Simulation summary

r2SCAN+rVV10 gives a C atom (bonded to H, O and 2 C) of intact adsorbed iPrOH on bare Cu(111) (coverage 1.14 per nm²) a bond length d(C-H) of 1.10 Å, a bond length d(C-O) of 1.46 Å, an internuclear distance of the carbon-carbon bond of 1.51 Å and a height above the topmost non-hydrogen atom of the adsorbate-free surface of 3.0 Å.